Calculated properties

BaHCl (barium hydride chloride) (P4/nmm, No. 129), (100) surface plane, 6.6 Å film / HSE06 / EA: 1.1 eV
In2PBi (R3m), (11-20) surface, 4.4 Å film / PBEsol / EA: 3.6 eV
NaYF$_{4}$ (sodium yttrium fluoride) (R-3m, No. 166), (11-20) surface plane, 7.9 Å film / rev-vdW-DF2 / EA: 1.9 eV
1T-hafnium diselenide (P-3m1, No. 164), two-dimensional crystal, 4 layers / LDA / EA: 5.4 eV
PbSnO2 (P4/nmm), sheet, 3 layers / r²SCAN+D3(BJ) (remark: doubtful) / EA: 2.3 eV
matlockite-type calcium hydride bromide, two-dimensional crystal, 1 layer / PBE+D3(BJ) / EA: 2.6 eV
ordered AgBr$_{0.25}$Cl$_{0.25}$I$_{0.5}$ (I4mm, No. 107), two-dimensional crystal, 1 layer / vdW-DF-C09 (remark: doubtful) / EA: 4.4 eV
BiSbSTe$_{2}$, two-dimensional crystal / PBEsol (remark: doubtful) / EA: 4.4 eV